Simulation summary

1. RuGdO4 in P-1, triclinic, (1-11) surface: r²SCAN γ_surf 1.26 J m⁻²